Computed values

[r²SCAN] chromium tin sulfide (Cr5SnS8) (#8): volume per atom = 19 Å³/atom
[r²SCAN] sodium thallium aluminum fluoride (NaTl2AlF6) (#166): volume per atom = 15 Å³/atom